SrCa2F6 (space group I4/mmm) | r²SCAN | Fröhlich coupling constant α for electrons 3.89 | polaron binding energy for electrons 225 meV | polaronic electron mass 1.5 m₀ | average longitudinal optical (LO) phonon energy 55 meV
Ba3As2O6 (space group P-1) | r²SCAN | Fröhlich coupling constant α for electrons 6.10 | Fröhlich electron-phonon coupling parameter for holes 10.1 | average longitudinal optical (LO) phonon energy 37 meV